Computed values

Crystal; Symmetry; Case; Method; Remark; Result
monoclinic hafnia; P21/c, No. 14; substitutional Sc on the Hf site adjacent to substitutional Mg on the Hf site, charge 0, spin 1/2, about C1 symmetry, nucleus: O with 1 O at 1.33 Å, 1 Mg at 2.28 Å and 1 Hf at 2.31 Å, 1.33 Å from the atom with the most spin; PBEsol on HSE06 geometries; -; "isotropic ¹⁷O hyperfine coupling a -17.8 MHz; axial ¹⁷O hyperfine coupling b (A∥ = a + 2b) -62.3 MHz; net spin on the atom (in its Voronoi cell) 0.361 electrons"
Ga3AlP4; P-43m; La on Ga's site, an ordered alloy; DD-RSH-CAM; a charge may not be stable; "highest stable charge 1 e; lowest stable charge 0.00 e"
otherwise H-terminated Si(001)-2×1; -; band of the antisymmetric Ge-H stretch of GeH3 bonded to Ge (2 modes per cell) at the reacting site after the step Ge2H6(g) → Ge2H5* + H* (at the two atoms of one dimer (bare Si and bare Ge)), 2.4 nm² cell; r2SCAN+rVV10; "not checked against measurements; the product may have lower forms"; infrared intensity (per cell, field normal to the surface) 81 km/mol
divanadium nitride; P-31m, No. 162; Os diffusing by the vacancy mechanism, on V's site, paired with a vacancy of V; PBEsol on r2SCAN geometries; the same calculation in r2SCAN missed its lab check; activation energy of diffusion at a fixed vacancy concentration 2.58 eV
N_i migration along the (011) twin boundary of MnP-structure NiSi; -; -; r2SCAN; "not checked against measurements; some host atoms leave their sites in the lowest form"; segregation energy from the same defect in bulk NiSi (negative if bound) -0.48 eV
indium gallium oxide (amorphous, 1 In per 2 Ga); -; metal atom (of those within 4 Å) whose 1s level changes most at an O vacancy (charge +2); r2SCAN ΔSCF; "not checked against measurements; a learned potential made the glass; some sites include a lasting rearrangement of the glass"; "scatter (1σ) of the core-level Ga 2p binding-energy shift (over 21 sites where that is Ga) 0.38 eV; scatter (1σ) of the core-level In 3d binding-energy shift (over 16 sites where that is In) 0.29 eV"
β-gallium(III) oxide; -; substitutional In on the Ga site adjacent to substitutional Ge on the Ga site, charge +1, on the Ga site with 4 O at 1.84 to 1.87 Å and the Ga site with 6 O at 1.94 to 2.07 Å, atom: In with 6 O at 2.08 to 2.19 Å, part of the defect; PBEsol ΔSCF on r2SCAN geometries; such values missed their lab check, which had only other elements; core-level In 3d binding-energy shift (relative to In on Ga's site at charge 0) 0.42 eV
sapphire (aluminum oxide); -; substitutional F on the O site adjacent to substitutional Cl on the O site, in its lowest form at each charge; r2SCAN; "the pair may not be bound; not checked against measurements"; "relaxation volume (charge +2, Fermi level at the valence band top) 15.7 Å³; relaxation volume (charge +2, Fermi level at the conduction band bottom) 31.6 Å³; slope of the formation energy with tensile biaxial strain in the (001) plane (charge +2, Fermi level at the valence band top) -140 meV/%; slope of the formation energy with tensile strain under uniaxial stress along [100] (charge +2, Fermi level at the valence band top, minimum over orientations) -93 meV/%; slope of the formation energy with tensile strain under uniaxial stress along [100] (charge +2, Fermi level at the valence band top, maximum over orientations) -26 meV/%"
a-SiO2 with 1.4 free OH/nm²; -; one impact of a neutral 5 eV F atom, incident along the normal, on a line that passes 0.34 Å from O 0.6 Å below the top and 1.46 Å from Si 1.2 Å below the top, slab at 0 K, depths below the host's highest atom, negative above it; r2SCAN molecular dynamics; "one trajectory, not a mean; a learned potential made the glass"; "depth of the projectile (at 1.3 fs) -2.21 Å; depth of the projectile (at 10 fs) -1.58 Å; depth of the projectile (at 18.7 fs) -0.96 Å; depth of the projectile (at 24.5 fs) -0.65 Å; depth of the projectile (at 41.7 fs) -0.46 Å; depth of the projectile (at 59.7 fs) -0.08 Å"
amorphous oxide with a metal composition of In:Ga:Zn = 3:1:1; -; "O atom (bonded to 2 In, 1 Ga and 1 Zn; 2.79 Å from the defect) at an O vacancy with one H 3.6 Å away (charge -1; as H on metal; the missing O was bonded to 2 In and 1 Zn; the metals nearest to the vacant site are In at 1.6 Å, In at 2.1 Å, In at 2.2 Å, Zn at 2.6 Å and Zn at 3.1 Å)"; LAK on r2SCAN geometries; "such values missed their lab check; a learned potential made the glass; it may ionize in a larger cell; metals trap two of the electrons, and in HSE06 such forms are almost never as stable as charge +1"; quadrupole coupling C_Q of ¹⁷O -2.06 MHz
W(110) clean surface; -; "reaction OH* → O* + H* (ligand's decomposition on a metal; following H2O → OH* + H), 1.13 nm² cell"; r2SCAN+rVV10; -; "zero-point correction to the activation barrier -0.17 eV; zero-point correction to the reaction energy -0.10 eV"
InAlP2 (P-4m2) with Mg on 6.25% of the Al sites (6.8×10²⁰ cm⁻³); -; ordered alloy, periodic array of neutral dopants, at the undoped r2SCAN lattice, no spin-orbit coupling; LAK on r2SCAN geometries; the same calculation in HSE06 missed its lab check; calculated change in the band gap on doping (between the host-like band edges) 0.004 eV
Sc-doped Nb(110) (one substitutional Sc in the topmost layer); -; -; rev-vdW-DF2; this method missed its lab check on pure metals; "substitution energy (Sc taken from solid Sc, Nb returned to solid Nb) -0.35 eV; segregation energy (from the like site 4.6 Å deep, negative if this site is favored) -0.95 eV"
polar orthorhombic (Pca21) Hf0.5Zr0.5O2 with Be on 3.12% of the cation sites and compensating vacancies on 1.56% of the O sites; -; (001) film at 0% biaxial strain, one quasi-random Zr16Hf15BeO63 cell, uniform polarization reversal with oxygen crossing the cation planes, through Pbcm; r2SCAN; not checked against measurements; "switching barrier 158.0 meV per formula unit; energy of the reversed state relative to the start, with the dopants left in place 0.9 meV per formula unit; spontaneous polarization (half the charge switched along c) 72.4 μC/cm²"
bixbyite In2O3; Ia-3; Mg on In's site next to Zn on In's site, in its lowest form at each charge; r2SCAN; "the pair may not be bound; not checked against measurements"; "relaxation volume (charge -2, Fermi level at the valence band top) -7.0 Å³; relaxation volume (charge -2, Fermi level at the conduction band bottom) -17.8 Å³; slope of the formation energy with tensile biaxial strain in the (001) plane (charge -2, Fermi level at the valence band top, minimum over orientations) 71 meV/%; slope of the formation energy with tensile biaxial strain in the (001) plane (charge -2, Fermi level at the valence band top, maximum over orientations) 75 meV/%; slope of the formation energy with tensile strain under uniaxial stress along [110] (charge -2, Fermi level at the valence band top, minimum over orientations) 20 meV/%; slope of the formation energy with tensile strain under uniaxial stress along [110] (charge -2, Fermi level at the valence band top, maximum over orientations) 31 meV/%"
ruthenium; Fm-3m, No. 225; cleavage fracture on (311) planes, cut between atomic planes 1.14 Å apart; r2SCAN; r2SCAN probably overstates the clean faces' magnetism; "largest atomic magnetic moment (at a rigid opening of 2.6 Å) 0.67 μB; largest atomic magnetic moment (at a rigid opening of 3.6 Å) 0.84 μB; largest atomic magnetic moment (rigidly separated, far apart) 0.87 μB"